compound	space group	system	functional	remark	result	experiment
Pb2HfTiO6	I4mm, no. 107	+1% (100) biaxial strain	r2SCAN meta-GGA	-	hole mass (harmonic mean over directions) 0.542 m_e; energy relative to the unstrained cell 1.699 meV/atom; mean in-plane stress, positive in tension 2.314 GPa	-
MgZnO2	Cm, no. 8	+0.75% [100] uniaxial strain	DFT (PBE)	-	hole mass (harmonic mean over directions) 0.858 m_e; energy relative to the unstrained cell 0.218 meV/atom; uniaxial stress, positive in tension 0.875 GPa	-
Cd4SSe2Te	Pm, no. 6	-2% (001) biaxial strain	r2SCAN meta-GGA	-	hole mass (harmonic mean over directions) 0.275 m_e; energy relative to the unstrained cell 5.430 meV/atom; mean in-plane stress, positive in tension -1.365 GPa	-
BeSc3PS4	P-43m, no. 215	-	DFT (PBE)	-	hole mass (harmonic mean over directions) 1.131 m_e; shear modulus (Hill average) 33.81 GPa; Young's modulus (Hill average) 89.03 GPa; elastic constant C11 108.2 GPa; elastic constant C12 67.16 GPa	-
BaSrNI	R3m	-	DFT (PBEsol)	doubtful	hole mass (harmonic mean over directions) 8.297 m_e	-
MgLa2O4	I4/mmm, no. 139	+1.6% [110] uniaxial strain	PBE+rVV10L	doubtful	hole mass (harmonic mean over directions) 1.764 m_e	-
CaPbTi2O6	Pmm2, no. 25	-	DFT (PBEsol)	doubtful	hole mass (harmonic mean over directions) 1.384 m_e	-
Sn2SbNbO6	Amm2, no. 38	-	r2SCAN+rVV10	-	hole mass (harmonic mean over directions) 0.559 m_e	-
SiC	P3m1	-1.5% biaxial strain in the (10-10) plane	DFT (PBE)	-	hole mass (harmonic mean over directions) 0.557 m_e; energy relative to the unstrained cell 8.828 meV/atom; mean in-plane stress, positive in tension -8.431 GPa	SiC (6H, P63mc): hole mass = 1 m_e (p-type, Hall measurements)
Mg2CdZn3O6	P3m1, no. 156	(11-20) biaxial strain, ε∥ = +2%, ε⊥ = 0	PBEsol+D3	-	hole mass (harmonic mean over directions) 1.115 m_e; energy relative to the unstrained cell 9.319 meV/atom; mean in-plane stress, positive in tension 7.094 GPa	-
K3Mo2O7I	P63/mmc, no. 194	keeping the K3Mo2O7Br lattice	AM05	-	hole mass (harmonic mean over directions) 5.573 m_e	-
GaAl2As3	Imm2, no. 44	-3.6% [100] uniaxial strain	mBJ	-	hole mass (harmonic mean over directions) 0.266 m_e	-
Li2Cu2NCl	Immm, no. 71	(010) biaxial strain, ε∥ = +1.5%, ε⊥ = 0	DFT (PBEsol)	doubtful	hole mass (harmonic mean over directions) 1.408 m_e	-
Mg2ZnO3	P-3m1, no. 164	-	mBJ	-	hole mass (harmonic mean over directions) 1.404 m_e	-
Pb2ZnF6	I4/mmm, no. 139	under 5 GPa pressure	rVV10	-	hole mass (harmonic mean over directions) 1.192 m_e	-
Lu2TaNbO8	C2, no. 5	-	DFT (PBEsol)	-	hole mass (harmonic mean over directions) 1.753 m_e	-
cubic SrTiO3	-	under 5 GPa pressure	DFT-LDA	doubtful	hole mass (harmonic mean over directions) 1.081 m_e	-
Cd3Mg4O7	Imm2, no. 44	-0.5% [010] uniaxial strain	r2SCAN meta-GGA	-	hole mass (harmonic mean over directions) 1.493 m_e; energy relative to the unstrained cell 0.124 meV/atom; uniaxial stress, positive in tension -0.506 GPa	-
ZrOS	P3m1, no. 156	-	r2SCAN meta-GGA	-	hole mass (harmonic mean over directions) 0.511 m_e	-
monoclinic HfO2	P21/c, no. 14	-	GLLB-SC	doubtful	hole mass (harmonic mean over directions) 3.732 m_e	-
CdZnF4	-	2D slab, +1.2% uniaxial strain along the shortest lattice vector	PW91	doubtful	hole mass (harmonic mean over directions) 3.123 m_e	-
Na6CdBr8	Fm-3m, no. 225	-	DFT (PBEsol)	doubtful	hole mass (harmonic mean over directions) 1.743 m_e	-
double perovskite Cs2AgInF6	-	-	DFT (PBE)	doubtful	hole mass (harmonic mean over directions) 1.952 m_e	-
WMoSTe3	Pmc21, no. 26	+1% (001) biaxial strain	rev-vdW-DF2	-	hole mass (harmonic mean over directions) 1.789 m_e; energy relative to the unstrained cell 2.361 meV/atom; mean in-plane stress, positive in tension 1.642 GPa	-
SnSi5Ge6	C2, no. 5	+1% [010] uniaxial strain	GFN1-xTB (tight binding)	-	hole mass (harmonic mean over directions) 0.169 m_e; energy relative to the unstrained cell 0.535 meV/atom; uniaxial stress, positive in tension 0.728 GPa	-
In4TeSeS2	P3m1, no. 156	-	PBE+D3(BJ)	doubtful: the gap is so narrow that the bands may be inverted	hole mass (harmonic mean over directions) 0.246 m_e	-
CaCdF4	P4/mmm	+1.6% biaxial strain in the (100) plane, other dimensions held	DFT-LDA	-	hole mass (harmonic mean over directions) 1.947 m_e; energy relative to the unstrained cell 4.911 meV/atom; mean in-plane stress, positive in tension 3.643 GPa	-
PbZnS2	R-3m	-	DFT (PBE)	doubtful: the gap is so narrow that the bands may be inverted	hole mass (harmonic mean over directions) 0.307 m_e	-
W3MoSe8	Imm2, no. 44	(010) biaxial strain, ε∥ = -4.5%, ε⊥ = 0	GFN1-xTB (tight binding)	doubtful	hole mass (harmonic mean over directions) 0.739 m_e	-
Ba2YNbO6	Fm-3m	+1.5% biaxial strain in the (001) plane	DFT (PBEsol)	doubtful	hole mass (harmonic mean over directions) 1.457 m_e	-
PbSi3C4	Cm, no. 8	-	PW91	-	hole mass (harmonic mean over directions) 0.632 m_e	-
HfSi2O6	C2, no. 5	-	SCAN	-	hole mass (harmonic mean over directions) 3.741 m_e	-